{"formula": "AlBAs2", "sg": "R3m", "case": "+2.4% uniaxial strain along [1-100]", "xc": "PBE", "average volume per atom [A^3/atom]": 19.0}
{"formula": "lithium potassium molybdate", "sg": "Cm, No. 8", "xc": "r2SCAN", "remark": "doubtful: it includes the strain energy of another functional's geometry", "formation energy per atom [eV atom⁻¹]": -2.23}
{"formula": "VMnFe4", "sg": "P63mc", "xc": "SevenNet-0 (machine-learned potential)", "lowest zone-center optical phonon frequency (negative if imaginary) [cm^-1]": 66.73}
{"formula": "HfTa3Se8", "sg": "I-42m, No. 121", "xc": "PBE", "remark": "doubtful", "density of states within about 0.4 eV of the Fermi energy [states/eV per atom]": 0.786}